Computed values

[GGA-PBEsol] MgHg₂CoO₄ in Cm: net magnetic moment = 0.0 μB/atom
[PBE+D3(BJ)] CrVS₄ in P2/m, (001) in-plane biaxial strain of -1%: net magnetic moment = 0.3 μB/atom
[r²SCAN] CsVSi₂O₆ in Pmn2₁: net magnetic moment = 0.2 μB/atom
[LDA (VWN)] Ni₆InSn in P4/mmm: net magnetic moment = 0.0 μB/atom
[r²SCAN] NiFeSb in F4̄3m (remark: not the ground state): net magnetic moment = 1.3 μB/atom; vs experimental value: saturation moment per atom 0.787 μB (C1_b half-Heusler)
[rev-vdW-DF2] Mn₄SeTe₃ in Pmm2, strained +3.6% in shear between [100] and [001]: net magnetic moment = 0.0 μB/atom
[rSCAN] Mo₃Fe₃Ge₂ in Pmmm, -4.5% [100] uniaxial strain: net magnetic moment = 0.9 μB/atom
[r²SCAN] DyNbO₄ in I4₁/amd: net magnetic moment = 0.8 μB/atom